{"formula": "gallium nitride", "case": "Fe_Ga–Ca_Ga center, charge +1, spin 5/2, about Cs symmetry, nucleus: Fe with 4 N at 1.83 to 1.94 Å, part of the defect and with the most spin", "xc": "PBEsol on HSE06 geometries", "remark": "transition-metal guests' couplings missed their lab check; the ground state is unsure; not a gapped ground state in this method; the orbital term is left out, and may be large", "A_iso(⁵⁷Fe) [MHz]": -8.63, "axial component T of the ⁵⁷Fe hyperfine tensor (A∥ = a_iso + 2T) [MHz]": -1.46}